Simulation summary

| compound | space group | case | method | density of states within about 0.4 eV of the Fermi level [states/eV per atom] |
|---|---|---|---|---|
| ZrWN2 | P-6 | - | DFT (PBE) | 0.141 |
| lanthanum tritelluride (LaTe3) | - | 2D sheet | rev-vdW-DF2 | 0.680 |
| ScGaAl2As4 | I4/mmm | O incorporated on the As sublattice (O_As) (next to 2 Al, 2 Ga and 2 Sc), substituted fraction x = 1/16 | DFT-LDA | 0.312 |
| Ti3Pd5 | P4/mmm | - | AM05 | 0.772 |